DFT results

Sr₅Al₅Bi (space group P6̄m2) | r²SCAN | absorption of a small sphere in water (400 to 700 nm) 16 μm²/μm³ | absorption of a small sphere in water (700 to 1350 nm) 4.0 μm²/μm³
DyZn₅Al₃ (space group I4/mmm) | r²SCAN | absorption of a small sphere in water (400 to 700 nm) 8.9 μm²/μm³ | absorption of a small sphere in water (700 to 1350 nm) 2.6 μm²/μm³
YbNi₂H₆ (space group P6/mmm) | r²SCAN | absorption of a small sphere in water (400 to 700 nm) 17 μm²/μm³ | absorption of a small sphere in water (700 to 1350 nm) 19 μm²/μm³
MnPd₅Sb (space group P4/mmm) | r²SCAN | absorption of a small sphere in water (400 to 700 nm) 16 μm²/μm³ | absorption of a small sphere in water (700 to 1350 nm) 4.4 μm²/μm³